Zn2Al [I4/mmm], (109) face, slab: large | the study of adsorption in BEEF-vdW (on RPBE's structures) | BEEF-vdW ensemble uncertainty in the Cl adsorption energy 0.18 eV
AgMg8Cd7Te16 [P1], (100) face | the study of adsorption in BEEF-vdW (on RPBE's structures) | BEEF-vdW ensemble uncertainty in the Cl adsorption energy 0.19 eV
β′-TiCu4, (121) face, slab: large | the study of adsorption in BEEF-vdW (on RPBE's structures) | BEEF-vdW ensemble uncertainty in the Cl adsorption energy 0.16 eV | BEEF-vdW ensemble standard deviation of the OH adsorption energy 0.19 eV | standard deviation of E_ads(Cl) − E_ads(OH) over the BEEF-vdW ensemble 0.08 eV
Ni4Al3Si [R-3m], (11-20) surface, slab: large | the study of adsorption in BEEF-vdW (on RPBE's structures) | BEEF-vdW ensemble uncertainty in the Cl adsorption energy 0.20 eV | BEEF-vdW ensemble standard deviation of the OH adsorption energy 0.29 eV | standard deviation of E_ads(Cl) − E_ads(OH) over the BEEF-vdW ensemble 0.15 eV